Simulation summary

Q: What does HSE06 on r²SCAN geometries give for an O atom (bonded to 2 In and 1 Ga; 3.10 Å from the defect) at an O vacancy holding two H (charge +2; as one H on metal and a hydroxyl; the missing O was bonded to 1 In, 1 Ga and 1 Zn; nearest metals Ga at 1.7 Å, In at 2.3 Å, Zn at 2.4 Å, In at 3.3 Å and Zn at 3.4 Å) in amorphous mixed oxide of indium, gallium and zinc in the atomic proportions 2:1:2 (remark: such values missed their lab check; a learned potential made the glass)?
A: The quadrupole coupling C_Q of ¹⁷O is 5.43 MHz.

Q: What does r²SCAN+rVV10 give for a free-standing (100) slab of antipolar orthorhombic (Pbca) Hf0.5Zr0.5O2 with 6 cation layers (orientation referred to a 10.0 Å × 5.2 Å × 5.1 Å cell, cation planes alternately Hf and Zr, peroxide formed by adding 2 O per 27 Å² to each face) (remark: not checked against measurements)?
A: The mean bond length in cation layer 1 (counted from the surface, mean of both faces) is 2.106 Å, the mean bond length in cation layer 2 (counted from the surface, mean of both faces) is 2.138 Å and the mean bond length in cation layer 3 (counted from the surface, mean of both faces) is 2.140 Å.

Q: What does r²SCAN+rVV10 give for a shorted capacitor of polar (Pca21) Hf0.5Zr0.5O2 (001) between N-ended TiN(111) electrodes (8 cation planes thick, ordered alloy, rock-salt TiN strained to fit the film, abrupt single-domain model, polarization counted from cubic fluorite, planes counted from the interface that the polarization points away from) (remark: not checked against measurements; an electrode reconstructed)?
A: The out-of-plane polar cation-anion offset in cation plane 2 is 0.35 Å, the out-of-plane polar cation-anion offset in cation plane 3 is 0.36 Å, the out-of-plane polar cation-anion offset in cation plane 4 is 0.36 Å, the out-of-plane polar cation-anion offset in cation plane 5 is 0.36 Å, the out-of-plane polar cation-anion offset in cation plane 6 is 0.38 Å and the out-of-plane polar cation-anion offset in cation plane 7 is 0.39 Å.

Task: estimate the r2SCAN result for Zn2SnO4 (P4122) with Zr replacing 12.5% of the Zn atoms, i.e. 3.1×10²¹ Zr atoms per cm³ (ordered neutral dopants, site CN = 4 (O neighbors), undoped-host lattice (r2SCAN), site sym. 1, w/o SOC) (remark: not checked against measurements; the host is distorted throughout the cell; another form is close in energy, and other methods may prefer it).
Answer: calculated mean energy of the impurity band in the gap (above the valence band edge) 1.58 eV, calculated bottom of the impurity band in the gap (above the valence band edge) 1.05 eV, calculated top of the impurity band in the gap (above the valence band edge) 1.79 eV, filling of the impurity band in the gap 100 %, share on Zr of the impurity band in the gap 6 % and share on Zr's neighbors of the impurity band in the gap 8 %

Q: What does rev-vdW-DF2//r²SCAN+rVV10 give for the reaction O-SiHCl2* + H2O2 → O-SiHCl(OOH)* + HCl (co-reactant's ligand exchange; following O-H* + SiHCl3 → O-SiHCl2* + HCl; the grafted Si is bonded to one O of the surface) on OH-terminated α-cristobalite SiO2(101) with 4.9 OH nm⁻² as single silanols (in-plane supercell area of 1.63 nm²) (remark: r2SCAN+rVV10 missed its lab check on barriers; a higher saddle may lie on the way)?
A: The activation barrier (from the adsorbed state) is 0.55 eV, the transition-state energy (relative to the separated reactants) is -0.07 eV and the reverse barrier (from the adsorbed products) is 0.41 eV.

Q: What does r²SCAN+rVV10 give for single W atom on S-deficient freestanding monolayer 1T-HfS2, one S atom removed from the top surface (remark: not checked against measurements; assumes that the spin changes freely)?
A: The barrier to pass through the sheet from its deepest site is 2.36 eV.

Q: What does B3LYP-D4/C-PCM give for the aqueous cleavage of the Si-O bond of Si(OSiH3)F2-OSiH3 (a cluster model of SiO2) by water (helped by H3PO4) (3 further explicit waters, etchant at 1 mol/L, associative path) (remark: this method missed its lab check)?
A: The Gibbs energy rise at 25 °C (between the two points that set ωB97M-V's barrier) is 58.5 kJ/mol.

Q: What does PBEsol at r²SCAN's lattice give for a S substitutional neighboring a S substitutional in diamond (C) (C3v-symmetric defect, net charge +2)?
A: The mean distance from S to 3 C neighbours (for the defect's S with the shorter distance to its nearest C) is 1.662 Å and the mean distance from S to 3 C neighbours (for the defect's S with the longer distance to its nearest C) is 1.680 Å.

Task: estimate the transition-state theory on RPBE//r²SCAN+rVV10 result for the reaction O-Zr(C5H5)(NMe2)2* + H2O → O-Zr(C5H5)(NMe2)(OH)* + HNMe2 (co-reactant's ligand exchange; following O-H* + ZrCp(NMe2)3 → O-Zr(C5H5)(NMe2)2* + HNMe2; the grafted Zr is bonded to one O and one OH of the surface) on amorphous HfO2 with 6.7 × 10¹⁴ OH groups/cm² (in-plane supercell area of 1.19 nm²) (remark: r2SCAN+rVV10 missed its lab check on barriers; one patch of a glass that a learned potential made).
Answer: log10 of the rate of crossing the barrier in s⁻¹ (from the gas at 1 Torr, per free site, 100 °C) -5.0, log10 of the rate of crossing the barrier in s⁻¹ (from the gas at 1 Torr, per free site, 200 °C) -3.6, log10 of the rate of crossing the barrier in s⁻¹ (from the gas at 1 Torr, per free site, 300 °C) -2.7, log10 of the rate of crossing the barrier in s⁻¹ (from the gas at 1 Torr, per free site, 400 °C) -2.1 and log10 of the rate constant of crossing the barrier in s⁻¹ (from the adsorbed state, 100 °C) 3.6

Task: estimate the r2SCAN result for a N monovacancy neighboring a P atom occupying a N lattice site in hexagonal GaN (charge +1, C1 symmetry, local vibrational mode: the 2nd highest of 3, in a phonon gap).
Answer: share of the mode's kinetic energy (on the defect's P) 0.75, share of the mode's kinetic energy (on a Ga 2.22 Å from the defect's P) 0.12, share of the mode's kinetic energy (on a Ga 2.20 Å from the defect's P) 0.08 and angle of the motion from the c axis (for the defect's P) 75 degrees

Q: What does r²SCAN with HSE06 band edges give for an I atom occupying a S lattice site in cubic CdS in #216 (remark: a further charge may be stable; this method missed its lab check)?
A: The highest stable charge is 1 e and the lowest stable charge is 0.00 e.

Task: estimate the r2SCAN result for CuZn in #221 (tensile axis ∥ [100], all other σij = 0).
Answer: volume change (at 1% tensile strain) 0.1 %, volume change (at 2.5% tensile strain) 0.1 %, volume change (at 3.1% tensile strain) 0.2 %, volume change (at 3.8% tensile strain) 0.2 %, volume change (at 4.4% tensile strain) 0.2 % and volume change (at 5% tensile strain) 0.2 %